Computed values

Crystal, Space group, Case, Method, Remark, Result
Cd4SSe2Te, I-42m, "substitutional I on the Se site, 1 out of 8", r2SCAN+SOC, doubtful: it includes the strain energy of another functional's geometry, ΔE_sub 1.20 eV
Cs2SbOF5, I4mm, -, r2SCAN+D3(BJ), -, volume per atom 21.2 Å^3/atom
Sc2RuNi, Fm-3m, -, PBEsol, -, stiffness matrix element C44 62.00 GPa; VRH Poisson's ratio 0.312; polycrystalline longitudinal elastic wave velocity v_l 5.743 km s⁻¹; transverse elastic wave velocity in the polycrystal 3.002 km s⁻¹; Debye temperature from elastic constants 400.9 K
Sb2TeSe2, C2/m, -, r2SCAN+D3(BJ), -, G_Hill 20.08 GPa; aggregate Young's modulus Y (VRH) 49.63 GPa; ΔH_mix relative to Sb2Te3 (R-3m) and Sb2Se3 (R-3m) -7.189 meV atom⁻¹; VRH Poisson's ratio 0.236; polycrystalline longitudinal elastic wave velocity v_l 3.100 km s⁻¹; transverse elastic wave velocity in the polycrystal 1.823 km s⁻¹
Ca2PdCuAl4, Amm2, "(010) surface, 10.4 Å film", PBEsol, -, surface formation energy 1.33 J m⁻²
GaAl2N3, C2/m, -, HSE06, -, volume per atom 8.6 Å^3/atom
CaPt3P, I4mm, "neutral Ca self-interstitial, 25-atom supercell, elemental reference states", PBEsol, "doubtful: the cell, or its vacuum, may be too small for this result", E_f 2.71 eV
Hf2ZrCo9, C2/m, "neutral Co vacancy (site 3 of 3), periodic cell with 36 atoms", PBEsol, -, mean outward relaxation of the nearest neighbours around the defect -0.078 Å; maximum atomic displacement in the host lattice 0.175 Å
diamond-cubic germanium, -, "Te on a lattice site, 1 out of 32", r²SCAN, -, computed HOMO-LUMO gap 0.000 eV
K2CuNiF6, I4/mmm, "substitutional Zn on the Cu site, 1 out of 4", optB88-vdW, -, total spin magnetic moment of the cell 5 μ_B; highest spin moment of any atom 1.442 μ_B
YZr2Ga, Cmcm, "(010) face, film thickness 10.3 Å", HSE06, -, computed band-gap energy 0.00 eV
MnCr2O8, P-3, "sheet, 2 layers", r2SCAN+rVV10, -, magnetic moment per atom 0.27 μB/atom
LaCoC, P42/mmc, -, BEEF-vdW, -, D(E) averaged from about 0.4 eV below to about 0.4 eV above E_F 0.722 states/eV per atom
La3Pd2CuAl3, P-62m, -, r²SCAN, -, D(E) averaged from about 0.2 eV below to about 0.2 eV above E_F 0.539 states/eV per atom
La4Ni4Ge2AsP, Imm2, -, SevenNet-0 (machine-learned potential), -, transverse elastic wave velocity in the polycrystal 1.887 km s⁻¹; Debye temperature from elastic constants 230.9 K
silver tetracyanoborate, P-43m, "substitutional Re on the Ag site, 1 out of 4", r2SCAN+rVV10, -, computed largest spacing between adjacent energy levels near the Fermi level 1.185 eV